First-principles data

r²SCAN run on monoclinic Pb3Zr2TiO9 (space group Pm, #6) finished: shortest Zr–neighbor distance in the first coordination shell = 1.994 Å, distance from Zr to its farthest first-shell neighbor = 2.262 Å
PBE run on HfZr3C4 (space group C2/m) finished: shortest Zr–neighbor distance in the first coordination shell = 2.347 Å, distance from Zr to its farthest first-shell neighbor = 2.359 Å
PBEsol run on monoclinic ZrRuGe2Si2 (space group C2, #5) finished: shortest Zr–neighbor distance in the first coordination shell = 2.637 Å, distance from Zr to its farthest first-shell neighbor = 2.827 Å
PBEsol run on HfZrN2 (space group C2/m) finished: shortest Zr–neighbor distance in the first coordination shell = 2.269 Å, distance from Zr to its farthest first-shell neighbor = 2.291 Å